Computed values

(100) tetragonal Ir1 Pd1 Sn1 Zn1 surface (I-4m2), 8.3 Å thick by DFT-HSE06 (remark: doubtful: it includes the strain energy of another functional's geometry) => specific surface energy 1.3 J m⁻²
Ag4Hg2Sn2Se3STe4 (Cm) by DFT-r2SCAN (remark: doubtful: it includes the strain energy of another functional's geometry) => energy of mixing ΔE_mix (reference states: Ag2HgSnSe2Te2 and Ag2HgSnS2Te2, both in space group Fmm2) -0.127 meV/atom
Y4ScAu5 (P4/mmm) by DFT-PBEsol (remark: without LO-TO splitting) => top zone-centre optical mode 219 cm-1
monoclinic Mg1 Pb4 S4 Se1 (Cm), Te-for-S substitution (site 4 of 4), 1 out of 12 by rev-vdW-DF2 => calculated largest energy gap near the Fermi level 0.519 eV, calculated energy gap between occupied and unoccupied states 0.519 eV
Rh2NiGa3 (P4/mmm), neutral Ni vacancy, 24-atom cell by MS1 => N(E) within ~0.4 eV of EF 0.397 states/eV per atom
Ti2RuB2 (P4/mbm), (100) surface, 5.8 Å film by DFT-r2SCAN => N(E) within ~0.2 eV of EF 0.710 states/eV per atom
(11-20) rhombohedral As2 Mg1 Sn2 surface (R-3m), 4.0 Å thick by DFT-PBEsol => vacuum work function 4.5 eV
tetragonal Mn1 Si2 V5 (P-4m2), neutral vanadium-on-Mn antisite defect, 32-atom cell, chemical potentials of the pure elements by DFT-r2SCAN => E_form 0.1 eV